Simulation summary

Compound, System, Method, Remark, Quadrupole coupling C_Q of ¹⁷O [MHz], Field-gradient asymmetry η
amorphous form of InGaZnO4, "O atom (bonded to 1 In, 1 Ga and 1 Zn; 2.97 Å from the defect) at an O vacancy (charge 0; the missing O was bonded to 1 In, 1 Ga and 2 Zn; nearest metals Ga at 1.7 Å, Zn at 1.8 Å, Zn at 2.3 Å, In at 2.4 Å and Zn at 3.2 Å)", r2SCAN, such values missed their lab check; a learned potential made the glass, 5.16, 0.20
a-In–Ga–Zn–O with cation ratio In:Ga:Zn = 4:2:3, "O atom (bonded to 1 In, 1 Ga and 2 Zn at 1.96 to 2.13 Å), defect-free, quenched sample 6", r2SCAN, such values missed their lab check; a learned potential made the glass, 1.89, 0.32